Calculated properties

According to r²SCAN, Ti2CS MAX phase has a formation energy from the elements of -1.43 eV/atom.
According to r²SCAN, interstitial B in HfTi4N4 (I4/m) has a binding energy for single-B insertion of 0.92 eV, a volume occupied by a single inserted B atom of 3.9 Å³ and a total magnetic moment of the cell with one extra B atom relative to the pristine cell of 0.00 μB.